DFT results

* hexagonal Sc$_{3}$Co$_{3}$InGe$_{2}$ [P$\bar{6}$2m], double counting: fixed, kelvin: 600: PBEsol+DMFT at 600 K with a fixed double counting smaller of the magnetic-ion shares of the valence and conduction band edge states in DMFT, taken as 0 when no gap exists or a wide band sets it 0.00 %
* cubic iron germanide, double counting: fixed, bands: pbesol, kelvin: 600: PBEsol+DMFT at 600 K with a fixed double counting smaller of the magnetic-ion shares of the valence and conduction band edge states in DMFT, taken as 0 when no gap exists or a wide band sets it 0.00 %
* hexagonal Nb$_{6}$Mn$_{6}$Zn$_{2}$GeSi$_{3}$ [P$\bar{6}$], double counting: fixed, bands: r2scan, kelvin: 600: r2SCAN+DMFT at 600 K with a fixed double counting smaller of the magnetic-ion shares of the valence and conduction band edge states in DMFT, taken as 0 when no gap exists or a wide band sets it 0.00 %
* orthorhombic Co$_{5}$AlSi$_{2}$ [Pbam]: PBEsol+DMFT at 600 K with a fixed double counting smaller of the magnetic-ion shares of the valence and conduction band edge states in DMFT, taken as 0 when no gap exists or a wide band sets it 0.00 %
* rhombohedral Li$_{3}$Nb$_{2}$O$_{6}$ [R32], double counting: following, bands: r2scan, kelvin: 600: r2SCAN+DMFT at 600 K smaller of the magnetic-ion shares of the valence and conduction band edge states in DMFT, taken as 0 when no gap exists or a wide band sets it 0.00 %
* WMo3 [Fm-3m]: r2SCAN+DMFT at 600 K with a fixed double counting smaller of the magnetic-ion shares of the valence and conduction band edge states in DMFT, taken as 0 when no gap exists or a wide band sets it 0.00 %
* CoNi4PdB2 [Pmn21], double counting: fixed, bands: r2scan, kelvin: 600: r2SCAN+DMFT at 600 K with a fixed double counting smaller of the magnetic-ion shares of the valence and conduction band edge states in DMFT, taken as 0 when no gap exists or a wide band sets it 0.00 %
* full-Heusler Mn$_{2}$TiAl, double counting: fixed, bands: pbesol, kelvin: 600: PBEsol+DMFT at 600 K with a fixed double counting smaller of the magnetic-ion shares of the valence and conduction band edge states in DMFT, taken as 0 when no gap exists or a wide band sets it 0.00 %